Calculated properties

compound  case  method  remark  q_IAO(Zr) in the ground state [e]
amorphous Hf0.5Zr0.5O2 on amorphous SiO2  Zr atom (bonded to 6 O at 2.05 to 2.38 Å; 2.1 Å from the defect's centre; 4.9 Å into the amorphous Hf0.5Zr0.5O2 from the other interface) at an O vacancy (charge -2; 5.6 Å into the amorphous Hf0.5Zr0.5O2 from the interface) in a stack  HSE06  one small model of the interface; includes a wider rearrangement of the stack  1.25